Simulation summary

We ran DD-PBE0 on the H2O/2OH defect from one additional water molecule in amorphous In-Ga-Zn-O (cation composition 1:4:1) (at a site beside a void where it rests at charge 0 as two hydroxyls, with O bonded to Zn at 2.01 Å, Zn at 2.08 Å, In at 2.17 Å, and O bonded to Ga at 1.98 Å, Ga at 1.98 Å) (remark: a learned potential made the glass; not checked against measurements, and a related check on crystals missed; one site in one model) and found that its energy as two hydroxyls less that as the whole molecule is -0.14 eV.